amorphous In-Ga-Zn oxide (In:Ga:Zn = 1:1:4), O atom (bonded to 4 Zn; 3.55 Å from the defect) at an O vacancy (charge +2; the missing O was bonded to 2 Ga and 1 Zn; nearest metals Zn at 2.6 Å, Ga at 3.0 Å, Zn at 3.1 Å, Ga at 3.1 Å and In at 3.1 Å) by LAK on r²SCAN geometries (remark: such values missed their lab check; a learned potential made the glass; includes a lasting rearrangement of the glass) -> quadrupole coupling C_Q of ¹⁷O -2.09 MHz
cyclo[C(CH2CH3)(O)CCCCH](ads) → CH3CH2C(C)(O)CHCC(ads) on Ru(10-15) by rev-vdW-DF2 (remark: not checked against measurements) -> reaction energy (each species adsorbed separately) -1.02 eV
Cl on the Al site at the Σ3 (111)[1-10] symmetric tilt grain boundary of CsCl-type RuAl, 6.49 at/nm² of solute by r²SCAN + Landauer transport (remark: this method missed its lab check on pure metals' clean boundaries; the solute changed the boundary's structure; may not be converged) -> specific resistance added to the clean boundary's 0.63 fΩ m², specific resistance 2.13 fΩ m², mean electron reflection probability 74.8 %, Landauer conductance per area 0.3504 ×10¹⁵ S/m²
clean tungsten (110) surface, reaction SiH(NMe2)3 → SiH(NMe2)2* + NMe2* (SiH(NMe2)3 = tris(dimethylamino)silane), 1.13 nm² surface unit cell by r²SCAN+rVV10 (remark: not checked against measurements) -> reaction energy (from the separated reactants to the adsorbed products) -3.45 eV
an extra Cu atom in organosilicate glass (SiCOH) with one methyl group to three Si, mean over cells' lowest sites by r²SCAN+rVV10 on r²SCAN geometries (remark: not checked against measurements; the glass is a bond-switching model; inside a band) -> transition level above valence band (+2/+1) -0.02 eV
manganese-doped tetragonal ZrO2 (space group P42/nmc) with Mn on 9.38% of its cation sites and compensating vacancies on 4.69% of its O sites, unstressed, disorder represented by a single Zr29Mn3O61 quasirandom cell by r²SCAN+rVV10 (remark: not checked against measurements; an electronic state is unsure) -> mean optical permittivity 5.06
fivefold site of GaF3(01-12), reaction Ga* + F* + HCl(g) → GaCl* + HF(g) at a top Ga atom (originally bonded to 5 F), surface unit cell of 2.01 nm² by ωB97M-V//r²SCAN+rVV10 (remark: not checked against measurements; a state may be metastable) -> reaction energy of the ligand's uptake -0.08 eV
amorphous InGaZnO4 of low density (5.24 g/cm³), H atom (of a hydroxyl; nearest O at 0.996 and 1.60 Å; its O has In at 2.02 Å (which has 4 O), In at 2.12 Å (5 O)) at interstitial H (charge +1; as a hydroxyl; nearest metals Zn at 2.4 Å, In at 2.5 Å, In at 2.7 Å, In at 2.7 Å and Zn at 3.6 Å) by r²SCAN (remark: such values missed their lab check, which had only other elements; a learned potential made the glass) -> quadrupole coupling C_Q of ²H 0.198 MHz, field-gradient asymmetry η 0.10
the aqueous cleavage of the Si-H bond of Si(SiH3)F2-H (a cluster model of silicon) by OH⁻, 3 further explicit waters, etchant at 1 mol/L, an alternative to the lowest path found, associative path by LC-ωPBE-D3(BJ)/SMD//B3LYP-D4 (remark: this method missed its lab check; rough, as a constrained structure stands in for a saddle) -> Gibbs energy barrier at 25 °C (largest rise from the reactants or any minimum reached first) 79.3 kJ/mol
gas-phase dissociative electron attachment e⁻ + AlMe2(iBu) → AlMe(iBu)⁻ + CH3 by ωB97M-V//ωB97X-D3(BJ) (remark: not checked against measurements) -> thermochemical threshold energy at 0 K 2.61 eV
reaction RhH(CO)3(g) + e⁻ → Rh(CO)3⁻(g) + H(g) by B2GP-PLYP-D3(BJ)//ωB97X-D3(BJ) (remark: not checked against measurements) -> thermochemical threshold energy at 0 K 0.26 eV
dried amorphous SiO2, with strained, exposed Si and 1.4 free OH per nm², reaction HfCl4 → HfCl3* + Cl* at a full inhibitor layer of aniline (bound by aniline → C6H6N* + H*; 1.4 per nm²), 1.45 nm² cell by r²SCAN+rVV10 (remark: an unconfirmed saddle; one patch of a glass that a learned potential made; the slab has a lower form) -> Bader charge of the reacting Si atom at the transition state 3.24 e, Bader charge of the reacting O atom at the transition state -1.48 e, Bader charge of the reacting Hf atom at the transition state 2.51 e, Bader charge of the reacting Cl atom at the transition state -0.72 e
the gas-phase dissociative ionization e⁻ + W(NtBu)2(NMe2)2 → W(NtBu)(NMe2)2 + NtBu⁺ (rearranged) + 2 e⁻ by r²SCAN-D4//ωB97X-D3(BJ) (remark: not checked against measurements) -> thermochemical threshold energy at 0 K 11.32 eV
CH2OH* → CHOH* + H* on the Al-terminated θ-CuAl2(001) surface by harmonic transition-state theory on optB88-vdW//rev-vdW-DF2 (remark: the same calculation in rev-vdW-DF2 missed its lab check on barriers) -> log10 of the forward rate constant in s⁻¹ (200 °C) -2.1, log10 of the forward rate constant in s⁻¹ (300 °C) 0.5, log10 of the forward rate constant in s⁻¹ (400 °C) 2.3, log10 of the backward rate constant in s⁻¹ (300 °C, per site at unit coverages) -0.5
adsorbate-free Mo(110), surface Mo atom (bonded to 10 Mo, and to 2 Si of the adsorbate; 0.1 Å above the adsorbate-free surface's top heavy atom) beside intact adsorbed Si2H6, adsorbed at a surface density of 0.89 × 10¹⁴ per cm² by r²SCAN ΔSCF on r²SCAN+rVV10 geometries (remark: its lab check passed, but had no case like this; partly dissociated, with a bond stretched by over 18%; at best metastable, as a reacted form is lower) -> core-level Mo 3d5/2 binding energy (from the Fermi level, calibrated to one measured line) 227.67 eV, core-level Mo 3d5/2 binding-energy shift (relative to the substrate's own line) -0.22 eV, initial-state part of the Mo 3d5/2 shift (relative to the substrate's own line) -0.16 eV, final-state (screening) part of the Mo 3d5/2 shift (relative to the substrate's own line) -0.06 eV
silicon carbide (SiC) (P6_3mc), one Sn atom replacing one Si atom at the (5,3)-type triple Shockley SF on (0001), 4H polytype, Zhdanov symbol read towards the Si-terminated face, charge state q = 0 by r²SCAN (VASP) -> Bader charge of Sn (on the site nearest the fault plane) 1.5 e, shortest Sn-C distance (on the site nearest the fault plane) 2.085 Å, displacement of Sn off its site (on the site nearest the fault plane) 0.00 Å, Bader charge of Sn (far from the fault) 1.5 e, shortest Sn-C distance (far from the fault) 2.087 Å, displacement of Sn off its site (far from the fault) 0.00 Å
Si2N2O (Cmc21), Sn on Si's site, in its lowest form at each charge by DD-r²SCAN (remark: a doubtful state; not checked against measurements) -> transition level above valence band (0/-2) 5.78 eV, pressure coefficient of the transition level's height above the valence band (0/-2) 20 meV/GPa, pressure coefficient of the transition level's depth below the conduction band (0/-2) 43 meV/GPa
TiCl4 adsorbed on bare Co(0001), coverage 1.19 per nm², intact by rev-vdW-DF2 (remark: the same calculation in r2SCAN+rVV10 missed its lab check) -> adsorption energy (negative if bound) -2.40 eV
bcc W(110) under a thin melt-quenched SiO2 layer, layer of 40 atoms per nm², mean of 2 samples, 114 Å² surface cell by PBEsol + SOC + Boltzmann transport (remark: the same calculation in r2SCAN missed its lab check; a learned potential made the layer) -> diffuseness 1 - p of electron scattering (share of drift momentum lost, 0 if specular) 0.683, added resistivity times thickness per surface of a thick film (averaged over current directions) 10.77 μΩ cm nm, added resistivity times thickness per surface of a thick film (current along [001]) 12.71 μΩ cm nm, added resistivity times thickness per surface of a thick film (current along [1-10]) 8.83 μΩ cm nm
the (32-51) twin boundary in hcp Hf by LAK + Landauer transport (remark: the same calculation in r2SCAN missed its lab check) -> specific resistance 2.09 fΩ m², mean electron reflection probability 51.6 %, Landauer conductance per area 0.2470 ×10¹⁵ S/m²
monoclinic hafnium oxide, interstitial gold atom (Au(i)), charge +2, spin 1/2, about Ci symmetry, nucleus: Hf with 7 O at 2.04 to 2.22 Å, 2.99 Å from the atom with the most spin, mean of 2 alike by PBEsol on HSE06 geometries (remark: hardly checked against measurements for such a metal; this charge is never the stable one; the isotropic part lacks core polarization) -> isotropic ¹⁷⁷Hf hyperfine coupling a -5.06 MHz, axial ¹⁷⁷Hf hyperfine coupling b (A∥ = a + 2b) -0.20 MHz
gas-phase reaction [WF5]2 → 2 WF5 by a collision-limit estimate on r²SCAN-D4//PBE0-D3(BJ) (remark: not checked against measurements; a ground state's spin is unsure) -> log10 of an upper bound on the high-pressure rate constant in s⁻¹ (200 °C) 4.7, log10 of an upper bound on the high-pressure rate constant in s⁻¹ (300 °C) 7.4, log10 of an upper bound on the high-pressure rate constant in s⁻¹ (400 °C) 9.2
Sc–O bond cleavage in Sc(OH)F(H2O)-OSc(OH)2(H2O) (a cluster model of Sc2O3) by HF in aqueous solution, 3 additional explicit waters, etchant concentration 1 mol/L, via initial coordination of the entering group to the metal by ωB97M-V/C-PCM//B3LYP-D4 (remark: this method missed its lab check; the change with temperature is unreliable; the metal has fewer neighbors than in many solids, so may react far more easily than its film; the metal may hold too few waters; ωB97M-V's barriers on metals are below measured ones; forms with a further bridge, which can be much lower, were left out) -> log10 of the Eyring rate per bond in s⁻¹ (80 °C, 1 mol/L of etchant) 6.8
gaseous AlCl(OiPr), name: chloro(isopropoxo)aluminium by B2GP-PLYP-D3(BJ)//ωB97X-D3(BJ) (remark: not checked against measurements) -> vertical ionization energy 8.35 eV, adiabatic ionization energy (the cation is rearranged) 7.10 eV, vertical electron affinity 1.29 eV, adiabatic electron affinity 1.89 eV, anion vertical detachment energy 2.39 eV
amorphous In-Ga-Zn oxide (In:Ga:Zn = 2:1:1), In atom (bonded to 4 O; to 5 O without the defect; 2.67 Å from the defect) at an O vacancy holding one H (charge -1; as H on metal; the missing O was bonded to 4 In; nearest metals In at 1.9 Å, In at 2.4 Å, In at 2.7 Å, In at 2.9 Å and In at 3.5 Å) by r²SCAN (remark: such values missed their lab check, which had only other elements; a learned potential made the glass; it may ionize in a larger cell; metals trap two of the electrons, and in HSE06 such forms are almost never as stable as charge +1) -> quadrupole coupling C_Q of ¹¹⁵In -255 MHz, field-gradient asymmetry η 0.33
Cu(111) with adsorbed CHCHCHCHCHCHCHCH by rev-vdW-DF2 -> net Bader charge on the adsorbate -1.05 e, work function change on adsorption (one adsorbate per 0.9 nm²) -1.08 eV, highest harmonic wavenumber of the adsorbate 3048 cm-1
an extra Pt atom in amorphous Ta50Si20N30, relaxed from the largest voids, mean over sites by RPBE on r²SCAN geometries (remark: the same calculation in r2SCAN missed its lab check; a learned potential made the glass; the glass settled further at some sites; single hops understate the barrier to diffusion) -> barrier of the easiest single hop 1.31 eV, solution energy at the easiest hop's saddle (against bulk Pt) 0.86 eV
amorphous Al2O3 with 7.2×10¹⁴ OH/cm², reaction O-H* + benzaldehyde → O-(benzaldehyde·H)*, 1.11 nm² supercell, gas pressure 10 Pa by transition-state theory on optB88-vdW//r²SCAN+rVV10 (remark: r2SCAN+rVV10 missed its lab check on sticking probabilities; a higher saddle may lie on the way; no saddle was found; one patch of a glass that a learned potential made; other bonds change too; the path is probably at a poor site; the product can fall back, so it assumes a further step that takes 1 s; the slab has a lower form) -> log10 of the net rate per site in s⁻¹, ignoring competing reactions (150 °C) -6.6, log10 of the net rate per site in s⁻¹, ignoring competing reactions (250 °C) -7.8, log10 of the net rate per site in s⁻¹, ignoring competing reactions (350 °C) -9.0, log10 of the net rate per site in s⁻¹, ignoring competing reactions (450 °C) -9.9
Al(CH3)2 surface species on the mixed Al–Ni termination of NiAl(110) with cyclopentadienyl (Cp) preadsorbed at an areal density of 3.7 nm⁻², 1.64 nm² surface supercell by optB88-vdW//rev-vdW-DF2 (remark: the same calculation in rev-vdW-DF2 missed its lab check on clean surfaces; an adsorbed state may be short-lived) -> formation energy (against Al(s), CH4(g) and H2(g)) 0.64 eV
intermediate of the gas-phase silylation Rh(acac)(cod) + SiH4 → Rh(SiH3)(cod) + Hacac, singlet, whose only reacting bonds are the old Rh-O and the new Rh-Si; Hacac: acetylacetone (enol), acac: acetylacetonate, cod: 1,5-cyclooctadiene by r²SCAN-D4//ωB97X-D3(BJ) (remark: not checked against measurements) -> enthalpy at 298 K relative to the separated reactants 9.3 kJ/mol
antipolar orthorhombic (Pbca) ZrO2 doped with 6.25 cat.% Al, charge-compensated by oxygen vacancies on 1.56% of the O sites, lattice-matched to the polar phase's (001) plane under +1% biaxial strain, own minimum-energy orientation, cation disorder from a single Zr30Al2O63 SQS by r²SCAN+rVV10 -> mean Bader charge of Al 2.59 e, mean Bader charge of Zr 2.69 e, mean Bader charge of O -1.36 e
dissociative (e,2e) reaction of gas-phase HfCl4 leading to neutral HfCl3 and the Cl⁺ ion by ωB97M-V//ωB97X-D3(BJ) (remark: not checked against measurements) -> thermochemical threshold energy at 0 K 18.21 eV